Simulation summary

triclinic Cu4In3AlSe8 (copper indium aluminum selenide) (P1), (001) surface plane, terminated by Se over In and Se, from the bulk band edges by r2SCAN meta-GGA => electron affinity 4.88 eV